DFT results

## PtGe2 (Cmce)
r2SCAN results
remark: metallic, and in good metals electrons carry most of the heat
Pugh's ductility index (B/G): 4.94
longitudinal sound velocity v$_{L}$: 3.98 km s⁻¹
shear wave velocity: 1.59 km s⁻¹
average speed of sound: 1.80 km s⁻¹
Debye temperature θ$_{D}$: 207 K
amorphous limit of the lattice thermal conductivity: 0.59 W/mK

## Tl$_{3}$Al$_{7}$S$_{12}$ (P2$_{1}$)
r2SCAN results
Pugh's ductility index (B/G): 1.64
longitudinal sound velocity v$_{L}$: 3.55 km s⁻¹
shear wave velocity: 2.06 km s⁻¹
average speed of sound: 2.28 km s⁻¹
Debye temperature θ$_{D}$: 233 K
amorphous limit of the lattice thermal conductivity: 0.50 W/mK

## La$_{2}$MgIr$_{3}$Si$_{4}$ (P$\bar{4}$m2)
r2SCAN results
remark: metallic, and in good metals electrons carry most of the heat
Pugh's ductility index (B/G): 2.57
longitudinal sound velocity v$_{L}$: 4.92 km s⁻¹
shear wave velocity: 2.49 km s⁻¹
average speed of sound: 2.79 km s⁻¹
Debye temperature θ$_{D}$: 315 K
amorphous limit of the lattice thermal conductivity: 0.79 W/mK

## MgCo$_{4}$P$_{2}$ (P4$_{2}$/mnm)
r2SCAN results
remark: metallic, and in good metals electrons carry most of the heat
Pugh's ductility index (B/G): 2.28
longitudinal sound velocity v$_{L}$: 6.56 km s⁻¹
shear wave velocity: 3.45 km s⁻¹
average speed of sound: 3.86 km s⁻¹
Debye temperature θ$_{D}$: 505 K
amorphous limit of the lattice thermal conductivity: 1.5 W/mK

## ZnSn$_{4}$ (I4/mmm)
r2SCAN results
remark: metallic, and in good metals electrons carry most of the heat
Pugh's ductility index (B/G): 5.50
longitudinal sound velocity v$_{L}$: 3.11 km s⁻¹
shear wave velocity: 1.19 km s⁻¹
average speed of sound: 1.35 km s⁻¹
Debye temperature θ$_{D}$: 135 K
amorphous limit of the lattice thermal conductivity: 0.34 W/mK

## La$_{4}$MgMo$_{2}$O$_{12}$ (P$\bar{1}$)
r²SCAN+U results
Pugh's ductility index (B/G): 2.01
longitudinal sound velocity v$_{L}$: 5.37 km s⁻¹
shear wave velocity: 2.94 km s⁻¹
average speed of sound: 3.27 km s⁻¹
Debye temperature θ$_{D}$: 408 K
amorphous limit of the lattice thermal conductivity: 1.1 W/mK

## CaScPd (P4/nmm)
r2SCAN results
remark: metallic, and in good metals electrons carry most of the heat
Pugh's ductility index (B/G): 3.54
longitudinal sound velocity v$_{L}$: 3.99 km s⁻¹
shear wave velocity: 1.81 km s⁻¹
average speed of sound: 2.04 km s⁻¹
Debye temperature θ$_{D}$: 207 K
amorphous limit of the lattice thermal conductivity: 0.49 W/mK

## BaB$_{2}$S$_{6}$ (Cmce)
r2SCAN results
Pugh's ductility index (B/G): 1.98
longitudinal sound velocity v$_{L}$: 4.23 km s⁻¹
shear wave velocity: 2.33 km s⁻¹
average speed of sound: 2.59 km s⁻¹
Debye temperature θ$_{D}$: 278 K
amorphous limit of the lattice thermal conductivity: 0.64 W/mK

## ScCu$_{2}$Au (Pmmn)
r2SCAN results
remark: metallic, and in good metals electrons carry most of the heat
Pugh's ductility index (B/G): 3.96
longitudinal sound velocity v$_{L}$: 4.10 km s⁻¹
shear wave velocity: 1.78 km s⁻¹
average speed of sound: 2.01 km s⁻¹
Debye temperature θ$_{D}$: 242 K
amorphous limit of the lattice thermal conductivity: 0.69 W/mK

## Ag$_{3}$Bi$_{3}$TiSe$_{8}$ (R$\bar{3}$m)
r²SCAN+rVV10 results
Pugh's ductility index (B/G): 2.62
longitudinal sound velocity v$_{L}$: 3.49 km s⁻¹
shear wave velocity: 1.75 km s⁻¹
average speed of sound: 1.97 km s⁻¹
Debye temperature θ$_{D}$: 200 K
amorphous limit of the lattice thermal conductivity: 0.45 W/mK

## BaPdPt$_{2}$In$_{4}$ (R$\bar{3}$m)
r2SCAN results
remark: metallic, and in good metals electrons carry most of the heat
Pugh's ductility index (B/G): 2.36
longitudinal sound velocity v$_{L}$: 3.30 km s⁻¹
shear wave velocity: 1.72 km s⁻¹
average speed of sound: 1.92 km s⁻¹
Debye temperature θ$_{D}$: 200 K
amorphous limit of the lattice thermal conductivity: 0.46 W/mK

## Mg4Au2Zn (R-3m)
r2SCAN results
remark: metallic, and in good metals electrons carry most of the heat
Pugh's ductility index (B/G): 2.49
longitudinal sound velocity v$_{L}$: 3.91 km s⁻¹
shear wave velocity: 2.00 km s⁻¹
average speed of sound: 2.24 km s⁻¹
Debye temperature θ$_{D}$: 250 K
amorphous limit of the lattice thermal conductivity: 0.62 W/mK

## Mg$_{3}$Al$_{8}$ (C2/m)
r2SCAN results
remark: metallic, and in good metals electrons carry most of the heat
Pugh's ductility index (B/G): 1.99
longitudinal sound velocity v$_{L}$: 6.96 km s⁻¹
shear wave velocity: 3.81 km s⁻¹
average speed of sound: 4.25 km s⁻¹
Debye temperature θ$_{D}$: 488 K
amorphous limit of the lattice thermal conductivity: 1.2 W/mK

## Ba5P2O2 (Ima2)
r²SCAN+rVV10 results
Pugh's ductility index (B/G): 2.56
longitudinal sound velocity v$_{L}$: 3.81 km s⁻¹
shear wave velocity: 1.93 km s⁻¹
average speed of sound: 2.16 km s⁻¹
Debye temperature θ$_{D}$: 206 K
amorphous limit of the lattice thermal conductivity: 0.43 W/mK

## CaFe$_{3}$Al$_{9}$ (C2/m)
r2SCAN results
remark: metallic, and in good metals electrons carry most of the heat
Pugh's ductility index (B/G): 1.34
longitudinal sound velocity v$_{L}$: 7.34 km s⁻¹
shear wave velocity: 4.49 km s⁻¹
average speed of sound: 4.96 km s⁻¹
Debye temperature θ$_{D}$: 596 K
amorphous limit of the lattice thermal conductivity: 1.5 W/mK

## Pd$_{2}$Pt$_{4}$Bi (C2/m)
r2SCAN results
remark: metallic, and in good metals electrons carry most of the heat
Pugh's ductility index (B/G): 6.83
longitudinal sound velocity v$_{L}$: 3.60 km s⁻¹
shear wave velocity: 1.26 km s⁻¹
average speed of sound: 1.43 km s⁻¹
Debye temperature θ$_{D}$: 168 K
amorphous limit of the lattice thermal conductivity: 0.53 W/mK

## Sr$_{2}$Ni$_{2}$Ag (Immm)
r2SCAN results
remark: metallic, and in good metals electrons carry most of the heat
Pugh's ductility index (B/G): 2.53
longitudinal sound velocity v$_{L}$: 3.73 km s⁻¹
shear wave velocity: 1.90 km s⁻¹
average speed of sound: 2.13 km s⁻¹
Debye temperature θ$_{D}$: 226 K
amorphous limit of the lattice thermal conductivity: 0.53 W/mK

## HfNbMoAl (F$\bar{4}$3m)
r2SCAN results
remark: metallic, and in good metals electrons carry most of the heat
Pugh's ductility index (B/G): 3.23
longitudinal sound velocity v$_{L}$: 5.06 km s⁻¹
shear wave velocity: 2.37 km s⁻¹
average speed of sound: 2.67 km s⁻¹
Debye temperature θ$_{D}$: 305 K
amorphous limit of the lattice thermal conductivity: 0.81 W/mK

## Ti$_{6}$NbZn (P4/mmm)
r2SCAN results
remark: metallic, and in good metals electrons carry most of the heat
Pugh's ductility index (B/G): 3.05
longitudinal sound velocity v$_{L}$: 5.20 km s⁻¹
shear wave velocity: 2.48 km s⁻¹
average speed of sound: 2.79 km s⁻¹
Debye temperature θ$_{D}$: 323 K
amorphous limit of the lattice thermal conductivity: 0.86 W/mK

## MnAlIrO$_{6}$ (P$\bar{3}$1c)
r²SCAN+U results
remark: metallic, and in good metals electrons carry most of the heat
Pugh's ductility index (B/G): 1.55
longitudinal sound velocity v$_{L}$: 6.52 km s⁻¹
shear wave velocity: 3.84 km s⁻¹
average speed of sound: 4.26 km s⁻¹
Debye temperature θ$_{D}$: 597 K
amorphous limit of the lattice thermal conductivity: 1.8 W/mK

## Zr$_{3}$Pt$_{3}$ZnAl$_{2}$ (Amm2)
r2SCAN results
remark: metallic, and in good metals electrons carry most of the heat
Pugh's ductility index (B/G): 3.04
longitudinal sound velocity v$_{L}$: 4.81 km s⁻¹
shear wave velocity: 2.30 km s⁻¹
average speed of sound: 2.59 km s⁻¹
Debye temperature θ$_{D}$: 296 K
amorphous limit of the lattice thermal conductivity: 0.77 W/mK

## InSnSe3 (P-1)
r²SCAN+rVV10 results
remark: metallic, and in good metals electrons carry most of the heat
Pugh's ductility index (B/G): 1.86
longitudinal sound velocity v$_{L}$: 2.91 km s⁻¹
shear wave velocity: 1.63 km s⁻¹
average speed of sound: 1.81 km s⁻¹
Debye temperature θ$_{D}$: 179 K
amorphous limit of the lattice thermal conductivity: 0.38 W/mK

## FeCoB$_{2}$ (P2$_{1}$/m)
r2SCAN results
remark: metallic, and in good metals electrons carry most of the heat
Pugh's ductility index (B/G): 1.72
longitudinal sound velocity v$_{L}$: 8.16 km s⁻¹
shear wave velocity: 4.67 km s⁻¹
average speed of sound: 5.19 km s⁻¹
Debye temperature θ$_{D}$: 778 K
amorphous limit of the lattice thermal conductivity: 2.5 W/mK

## GeNTe (C2/m)
r²SCAN+rVV10 results
Pugh's ductility index (B/G): 1.44
longitudinal sound velocity v$_{L}$: 2.72 km s⁻¹
shear wave velocity: 1.63 km s⁻¹
average speed of sound: 1.81 km s⁻¹
Debye temperature θ$_{D}$: 179 K
amorphous limit of the lattice thermal conductivity: 0.37 W/mK

## La$_{2}$YScSe$_{6}$ (P2$_{1}$/c)
r²SCAN+rVV10 results
Pugh's ductility index (B/G): 2.17
longitudinal sound velocity v$_{L}$: 4.34 km s⁻¹
shear wave velocity: 2.32 km s⁻¹
average speed of sound: 2.59 km s⁻¹
Debye temperature θ$_{D}$: 257 K
amorphous limit of the lattice thermal conductivity: 0.56 W/mK

## V12CrGa3 (Pmmm)
r2SCAN results
remark: metallic, and in good metals electrons carry most of the heat
Pugh's ductility index (B/G): 2.17
longitudinal sound velocity v$_{L}$: 6.40 km s⁻¹
shear wave velocity: 3.42 km s⁻¹
average speed of sound: 3.82 km s⁻¹
Debye temperature θ$_{D}$: 479 K
amorphous limit of the lattice thermal conductivity: 1.3 W/mK

## BaYPd$_{4}$In$_{2}$ (P$\bar{6}$m2)
r2SCAN results
remark: metallic, and in good metals electrons carry most of the heat
Pugh's ductility index (B/G): 2.66
longitudinal sound velocity v$_{L}$: 3.62 km s⁻¹
shear wave velocity: 1.81 km s⁻¹
average speed of sound: 2.03 km s⁻¹
Debye temperature θ$_{D}$: 213 K
amorphous limit of the lattice thermal conductivity: 0.50 W/mK

## Ca$_{4}$NiO$_{6}$ (R$\bar{3}$c)
r²SCAN+U results
Pugh's ductility index (B/G): 1.73
longitudinal sound velocity v$_{L}$: 7.47 km s⁻¹
shear wave velocity: 4.27 km s⁻¹
average speed of sound: 4.74 km s⁻¹
Debye temperature θ$_{D}$: 616 K
amorphous limit of the lattice thermal conductivity: 1.7 W/mK

## Cs$_{2}$W$_{3}$O$_{9}$(TeO$_{3}$) (P6$_{3}$)
r2SCAN results
Pugh's ductility index (B/G): 1.92
longitudinal sound velocity v$_{L}$: 3.86 km s⁻¹
shear wave velocity: 2.14 km s⁻¹
average speed of sound: 2.39 km s⁻¹
Debye temperature θ$_{D}$: 281 K
amorphous limit of the lattice thermal conductivity: 0.71 W/mK

## Ti2Ni2IrPdAl2 (P-4m2)
r2SCAN results
remark: metallic, and in good metals electrons carry most of the heat
Pugh's ductility index (B/G): 3.65
longitudinal sound velocity v$_{L}$: 5.50 km s⁻¹
shear wave velocity: 2.46 km s⁻¹
average speed of sound: 2.78 km s⁻¹
Debye temperature θ$_{D}$: 346 K
amorphous limit of the lattice thermal conductivity: 1.0 W/mK

## Ag2SiSe3 (Cmc21)
r²SCAN+rVV10 results
Pugh's ductility index (B/G): 3.86
longitudinal sound velocity v$_{L}$: 3.39 km s⁻¹
shear wave velocity: 1.49 km s⁻¹
average speed of sound: 1.68 km s⁻¹
Debye temperature θ$_{D}$: 173 K
amorphous limit of the lattice thermal conductivity: 0.42 W/mK

## Ba$_{2}$CaBi$_{2}$ (P$\bar{3}$m1)
r²SCAN+rVV10 results
Pugh's ductility index (B/G): 3.08
longitudinal sound velocity v$_{L}$: 2.62 km s⁻¹
shear wave velocity: 1.25 km s⁻¹
average speed of sound: 1.41 km s⁻¹
Debye temperature θ$_{D}$: 120 K
amorphous limit of the lattice thermal conductivity: 0.23 W/mK